monoclinic HfO2(010) between TiN(001) electrodes, Ti atom (bonded to 5 N at 2.06 to 2.12 Å; 2.2 Å from the defect's centre; 2.1 Å into the electrode from the electrode's outer plane) at an N vacancy (4.2 Å into the electrode from the electrode's outer plane) in a stack by PBEsol ΔSCF on r²SCAN geometries (remark: atoms' shifts narrowly missed their lab check; one small model of the interface; the stack has a lower, rebuilt form) -> Ti 2p binding energy shift with respect to the same atom without the defect -0.20 eV, contribution of initial-state effects to the titanium 2p XPS shift compared with the same atom without the defect -0.26 eV, final-state term of ΔEB(Ti 2p) relative to the same atom in the defect-free model 0.06 eV
TiN(111)/o-Hf0.5Zr0.5O2/TiN(111) capacitor, Ti atom (bonded to 4 N at 2.07 to 2.15 Å and 1 O at 2.14 Å; bonded to the added N; in the electrode's outer plane that the polarization points towards) at interstitial N (1.4 Å outside the electrode's outer plane that the polarization points towards) in a stack by PBEsol ΔSCF on r²SCAN geometries (remark: atoms' shifts narrowly missed their lab check; one small model of the interface; the stack's own moments are left out) -> Ti 2p binding energy shift with respect to the same atom without the defect 0.26 eV, contribution of initial-state effects to the titanium 2p XPS shift compared with the same atom without the defect 0.22 eV, final-state term of ΔEB(Ti 2p) relative to the same atom in the defect-free model 0.04 eV